[PBEsol ΔSCF on r2SCAN+rVV10 geometries] clean Cu(111), S atom (in C2H5S; bonded to C, and to 2 Cu of the surface) of the adsorbed product of the step EtSH → SEt* + H* (EtSH dissociates at a bond to H), adsorbed at an areal density of 1.14/nm² (remark: not checked against measurements; the product may have lower forms): core-level S 2p3/2 binding-energy shift (relative to S bonded to H and C in gaseous EtSH, after adding the adsorbate-free surface's work function) = -2.52 eV
[HSE06 ΔSCF on r2SCAN+rVV10 geometries] a-HfO2 (6.7 OH/nm²), S atom (bonded to 2 H, and to Hf of the surface) of intact adsorbed H2S, adsorbed at an areal density of 0.84/nm² (remark: not checked against measurements; one small patch, and a learned potential made the glass): ΔBE(S 2p3/2) vs. gas-phase H2S (reference S bonded to 2 H) = -1.34 eV
[PBEsol ΔSCF on r2SCAN+rVV10 geometries] clean m-ZrO2(-111), S atom (in SH; bonded to H, and to Zr of the surface) of reacted H2S (split into SH (on Zr) and H (on O)), adsorbed at an areal density of 0.75/nm² (remark: not checked against measurements; other products may be lower): ΔBE(S 2p3/2) vs. gas-phase H2S (reference S bonded to 2 H) = -3.49 eV
[PBEsol ΔSCF on r2SCAN+rVV10 geometries] adsorbate-free CoSi2(111) cut to expose an intact Si-Co-Si sandwich layer, S atom (bonded to 2 Si and Co of the surface) of reacted COS (split into CO (on Co) and S (on Co and Si)), adsorbed at an areal density of 0.91/nm² (remark: not checked against measurements; other products may be lower): BE(S 2p3/2) + Φ(adsorbate-free surface) − BE(S 2p3/2, S bonded to C in COS gas) = -4.09 eV
[PBEsol ΔSCF on r2SCAN+rVV10 geometries] clean W(110), S atom (in C2H5S; bonded to C, and to 3 W of the surface) of the adsorbed product of the step EtSH → SEt* + H* (EtSH dissociates at a bond to H), adsorbed at an areal density of 0.88/nm² (remark: not checked against measurements; the product may have lower forms): core-level S 2p3/2 binding-energy shift (relative to S bonded to H and C in gaseous EtSH, after adding the adsorbate-free surface's work function) = -1.32 eV
[r2SCAN ΔSCF on r2SCAN+rVV10 geometries] hydroxylated hexagonal La2O3(0001) (10.0 OH/nm²), S atom (in C2H5S; bonded to C, and to 2 La of the surface; accepting an H bond from O) of the adsorbed product of the step OH* + EtSH → SEt* + H2O, adsorbed at an areal density of 0.83/nm² (remark: not checked against measurements; one of several forms of this termination; the surface is metastable, as it has a lower form; the product may have lower forms; a little less sure, as it converged slowly): S 2p3/2 XPS chemical shift with respect to gaseous ethanethiol (S bonded to H and C) = -4.16 eV, final-state (screening) part of the S 2p3/2 shift (relative to S bonded to H and C in gaseous EtSH) = -2.06 eV
[r2SCAN ΔSCF on r2SCAN+rVV10 geometries] α-cristobalite SiO2(101) with 4.9 single silanols per nm², S atom (in HHfI2S; bonded to H and Hf; accepting an H bond from O) of the adsorbed product of the step O-HfI3* + H2S → O-HfI2(SH)* + HI (earlier: HfI4 binds at O-H and loses I as HI), coverage 0.61 per nm² (remark: not checked against measurements; the product may have lower forms): ΔBE(S 2p3/2) vs. gas-phase H2S (reference S bonded to 2 H) = -2.30 eV, initial-state contribution to the sulfur 2p3/2 chemical shift from sulfur with 2 bonded hydrogen neighbours in H2S vapour = -0.27 eV, S 2p3/2 final-state shift (screening part only) vs. S bonded to 2 H in H2S(g) = -2.03 eV
[PBEsol ΔSCF on r2SCAN+rVV10 geometries] bare (100)-oriented silicon surface with asymmetric dimers in a primitive (2×2) pattern, S atom (bonded to H and C, and to Si of the surface) of intact adsorbed EtSH, adsorbed at an areal density of 0.85/nm² (remark: not checked against measurements; at best metastable, as a reacted form is lower): S 2p3/2 XPS chemical shift with respect to gaseous ethanethiol (S bonded to H and C) = -0.10 eV